DFT results

Task: estimate the r2SCAN result for Nb₂SnB (P6₃/mmc, No. 194).
Answer: E_form -0.5 eV/atom

Task: estimate the r2SCAN result for ZrMoSi (Pnma, No. 62).
Answer: density ρ 7.07 g/cc, E_hull (compound itself excluded from the hull) -61 meV/atom, cohesion energy 6.09 eV/atom and density of states at the Fermi level 0.42 per eV per atom

Q: What does PBEsol give for K₆Ba₃P₄ (R3m, No. 160)?
A: The total magnetic moment per atom is 0.0 μ_B/atom.

Task: estimate the r2SCAN result for CaAg₂(CN)₄ (P2/m, No. 10).
Answer: E_form 0.0 eV/atom

Task: estimate the r2SCAN result for Bi2SnSe4 (R-3m).
Answer: electronic contribution to the dielectric constant 18.95

Q: What does r2SCAN+rVV10 with independent particles and HSE06's gap, at 589 nm give for scandium oxybromide (Pmmn, No. 59)?
A: The refractive-index anisotropy Δn at 589 nm (when below the direct energy gap) is 0.187 and the refractive index n at 589 nm (below the direct band gap) is 1.98.

Q: What does HSE06 give for CaBO₂(OH) (P2₁, No. 4)?
A: The computed energy band gap is 6.4 eV.

Q: What does r2SCAN+rVV10 give for strontium selenite (P2₁/m, No. 11)?
A: The highest Γ-point phonon frequency without LO–TO splitting is 812 cm^-1, the position of the strongest Raman peak between 700 and 1400 cm⁻¹ is 740 cm^-1, the differential Raman cross-section per unit volume of the most intense peak between 700 and 1400 cm⁻¹ is 296.3 10⁻⁹ per cm and steradian, the Raman efficiency summed over all non-longitudinal modes between 700 and 1400 cm⁻¹ is 612.0 10⁻⁹ per cm and steradian and the peak area of the strongest Raman mode in the 700–1400 cm⁻¹ region normalized to the area of the entire spectrum is 38 %.

Task: estimate the a learned potential, quasi-harmonic to first order, on a structure that the potential relaxed and DFT didn't result for gamma-lithium iron(III) oxide.
Answer: direction-averaged linear CTE at 300 K (MLIP) 14.6 ×10⁻⁶ K⁻¹, Grüneisen γ (300 K, ML potential) 1.57, thermal pressure coefficient at 300 K from a machine-learning potential 5.63 MPa/K, lattice thermal expansion coefficient (1/a)(da/dT) at 300 K with an ML potential 6.5 ×10⁻⁶ K⁻¹, b-axis CTE at 300 K (ML potential) 6.5 ×10⁻⁶ K⁻¹ and coefficient of linear thermal expansion parallel to c at 300 K (machine learning force field) 30.7 ×10⁻⁶ K⁻¹

Q: What does r2SCAN+rVV10 give for CsInO (C2/m)?
A: The mean atomic volume is 27 Å^3/atom.

Task: estimate the r2SCAN+rVV10 result for Sb₂O₂(CO₃) (C222₁, No. 20).
Answer: density ρ 5.84 g/cc, E_hull (compound itself excluded from the hull) 98 meV/atom and cohesion energy 4.78 eV/atom

Q: What does r2SCAN+rVV10 give for SrSb₂S₄ (R3̄m, No. 166)?
A: The average electron effective mass is 0.33 m_e.

Task: estimate the r2SCAN result for Ti₃S₄ (P6₃/m, No. 176).
Answer: mean atomic volume 19 Å^3/atom

Q: What does r2SCAN+D4 give for Lu₂CI₂ (P3̄m1, No. 164)?
A: The computed E_P at the smallest direct gap is 1.61 eV and the computed absorption onset offset E_onset − E_g is 0.65 eV.

Task: estimate the r2SCAN+rVV10 result for OsTe2 (Pa-3).
Answer: density ρ 11.19 g/cc, E_hull (compound itself excluded from the hull) -150 meV/atom, cohesion energy 4.68 eV/atom and density of states at the Fermi level 0.02 per eV per atom

Q: What does PBEsol, at 300 K with vibrations give for AcPdSn (Imm2, No. 44)?
A: The finite-temperature volume V at 300 K (DFT-PBEsol, vibrations included) is 26.00 Å^3/atom.

Task: estimate the r2SCAN result for CsLu₂F₇ (Cmmm, No. 65).
Answer: E_form -4.1 eV/atom

Task: estimate the HSE06 result for CsMoReO7 (R3).
Answer: computed energy band gap 4.7 eV

Task: estimate the r2SCAN+rVV10 result for Rb₂SnAs₂ (Ibam, No. 72) (temperature: 300).
Answer: maximum directional lattice thermal conductivity at 300 K from the Boltzmann transport equation with r2SCAN 1.37 W/m·K, directionally averaged lattice thermal conductivity κ_l at 300 K for a monoisotopic composition (Peierls–Boltzmann equation, r2SCAN) 0.88 W/m·K, mode-averaged phonon linewidth normalized by frequency at 300 K in r2SCAN with van der Waals corrections 3.8 %, coherence fraction κ_C/(κ_P + κ_C) at 300 K in vdW-corrected r2SCAN 12 %, four-phonon contribution to the total scattering rate of heat-carrying phonons at 300 K (BTE, r2SCAN) 15 % and mean free path above which phonons carry half of the heat at 300 K (Boltzmann transport, r²SCAN) 8.9 nm

Q: What does r2SCAN give for BaRhIn₂ (Cmcm, No. 63)?
A: The solar absorptance α_s (flat surface) is 43 %, the plasmonic FOM (−Re ε/Im ε) at 633 nm is 0.22, the optical reflectivity at a wavelength of 633 nm is 53 %, the visible light transmittance of a film 10 nm thick is 36 %, the reflectance contrast between polarisations at 633 nm is 13 points and the ⟨ε_2^inter⟩ (λ = 800–2500 nm) is 30.8.

Task: estimate the r2SCAN result for PaS (Fm3̄m, No. 225).
Answer: density ρ 10.40 g/cc, E_hull (compound itself excluded from the hull) -83 meV/atom, cohesion energy 6.40 eV/atom and density of states at the Fermi level 1.92 per eV per atom

Q: What does LDA give for CaGeN2 (P212121)?
A: The mean atomic volume is 12 Å^3/atom.

Task: estimate the r2SCAN result for Ni₃Si₇P₁₀ (C2, No. 5).
Answer: density ρ 3.28 g/cc, E_hull (compound itself excluded from the hull) 25 meV/atom, cohesion energy 4.31 eV/atom and density of states at the Fermi level 0.09 per eV per atom

Task: estimate the r2SCAN+rVV10 result for CsLaSe₂ (R3̄m, No. 166).
Answer: total magnetic moment per atom 0.0 μ_B/atom

Q: What does phonons alone in r2SCAN, at 300 K give for Li₂ZnSi (P6₃/mmc, No. 194)?
A: The electron λ_mfp (300 K, r2SCAN) is 20.6 nm.

Task: estimate the HSE06, on the structure from r2SCAN+rVV10 result for TaB2PO8 (R3).
Answer: ion-clamped dielectric constant from the HSE06 hybrid functional 2.31

Task: estimate the PBEsol result for Li₂Nb₃Si₄ (Amm2, No. 38).
Answer: total magnetic moment per atom 0.0 μ_B/atom

Task: estimate the r2SCAN, for the best-conducting or the mean polarisation result for Mg₂Ga (Pnma, No. 62).
Answer: E_pl of the lowest plasmon mode (best-conducting or average polarization) 12.74 eV

Task: estimate the r2SCAN result for PdAu₂ (Immm, No. 71).
Answer: mean atomic volume 17 Å^3/atom

Task: estimate the r2SCAN's bands with HSE06's correction to the gap (with spin-orbit coupling) result for NaAsTe₂ (R3̄m, No. 166) (temperature: 300, carriers: holes, doping: 19).
Answer: computed band gap with SOC 1.16 eV

Q: What does r2SCAN give for Na₅CaRh₂Ge₂ (P4mm, No. 99)?
A: The width of the spectral range with hyperbolic behavior is 0.00 eV, the metric chroma (C*) is 6, the CIE 1976 lightness (L*) is 78, the redness (a*) is -2, the b* component in CIE L*a*b* color space is 6 and the smallest principal plasma frequency ħω_p is 2.95 eV.

Q: What does r2SCAN+rVV10 give for CsYI₃ (P6₃/mmc, No. 194)?
A: The density ρ is 4.72 g/cc, the cohesion energy is 3.50 eV/atom and the density of states at the Fermi level is 0.327 per eV per atom.